Computed values

[DFT-r2SCAN] Sn2Ca4SeO7 (Pm, #6): mean first-shell distance ⟨R⟩ for the O site = 2.337 angstrom